DFT results

ZrCl4 in C2/m; r2SCAN+rVV10; formation energy per atom -2.12 eV atom⁻¹ [experimental value: ZrCl4 (P2/c): formation enthalpy -980.5 kJ/mol (single crystal, 298 K)]
CsKMo2S6 in P1; r2SCAN meta-GGA; formation energy per atom -1.01 eV atom⁻¹
Hf₂TiCS₂ in R3m; r2SCAN meta-GGA; formation energy per atom -1.53 eV atom⁻¹
Na2ZnSiTe4 in C2; r2SCAN+rVV10; formation energy per atom -0.60 eV atom⁻¹